Simulation summary

DD-PBE0 on HSE06 geometries gives the (Hᵢ–Mg_Hf) defect complex in monoclinic HfO₂ in P2₁/c, no. 14 (charge 0, spin 1/2, about C1 symmetry, nucleus: O with 2 Hf at 2.06 to 2.10 Å and 1 O at 2.34 Å, with the most spin) (remark: this charge is never the stable one) an isotropic ¹⁷O hyperfine constant A_iso of -43.0 MHz, an anisotropic part b of the ¹⁷O hyperfine interaction (A∥ = a_iso + 2b) of -107 MHz, a ¹⁷O quadrupolar coupling constant CQ of -12.2 MHz and a local spin population from Voronoi analysis of 0.690 electrons. DD-PBE0 on HSE06 geometries predicts that the (C_O–B_Si) defect complex in α-quartz SiO₂ in P3₂21, no. 154 (charge -1, spin 1, about C1 symmetry, nucleus: O with 1 B at 1.47 Å and 1 Si at 1.58 Å, 2.53 Å from the atom with the most spin) has an isotropic ¹⁷O hyperfine constant A_iso of -3.21 MHz, an anisotropic part b of the ¹⁷O hyperfine interaction (A∥ = a_iso + 2b) of -1.89 MHz, a ¹⁷O quadrupolar coupling constant CQ of -5.98 MHz and a local spin population from Voronoi analysis of 0.023 electrons. HSE06 hybrid DFT gives the point defect Cu_Al in α-Al₂O₃ (charge -1, spin 1/2, about C1 symmetry, nucleus: O with 3 Al at 1.83 to 1.94 Å and 1 Cu at 1.92 Å, 1.92 Å from the atom with the most spin, mean of 2 alike) an isotropic ¹⁷O hyperfine constant A_iso of -42.4 MHz, an anisotropic part b of the ¹⁷O hyperfine interaction (A∥ = a_iso + 2b) of -12.7 MHz, a ¹⁷O quadrupolar coupling constant CQ of 2.38 MHz, a η of 0.62, a local spin population from Voronoi analysis of 0.067 electrons and a s-orbital spin population in the atom's PAW sphere of 0.005 electrons. DD-PBE0 on HSE06 geometries gives the point defect V_Ga in beta-Ga₂O₃ in C2/m, no. 12 (charge -2, spin 1/2, on the Ga site with 4 O at a mean 1.84 Å, about Cs symmetry, nucleus: O with 2 Ga at 1.98 Å, with the most spin) (remark: the state is in doubt) an isotropic ¹⁷O hyperfine constant A_iso of -47.7 MHz, an anisotropic part b of the ¹⁷O hyperfine interaction (A∥ = a_iso + 2b) of -136 MHz, a ¹⁷O quadrupolar coupling constant CQ of -14.8 MHz and a local spin population from Voronoi analysis of 0.937 electrons. HSE06 hybrid DFT predicts that the (Hᵢ–V_Zn) defect complex in Ga1 In1 O4 Zn1 in P2/m, no. 10 (Ga and Zn ordered in rows, charge 0, spin 1/2, about C1 symmetry, nucleus: O with 2 Ga at 1.86 to 2.11 Å and 2 Zn at 2.03 Å, 2.69 Å from the atom with the most spin) (remark: this charge is never the stable one) has an isotropic ¹⁷O hyperfine constant A_iso of -3.21 MHz, an anisotropic part b of the ¹⁷O hyperfine interaction (A∥ = a_iso + 2b) of -6.76 MHz, a ¹⁷O quadrupolar coupling constant CQ of -2.72 MHz, a η of 0.27, a local spin population from Voronoi analysis of 0.035 electrons and a s-orbital spin population in the atom's PAW sphere of 0.001 electrons.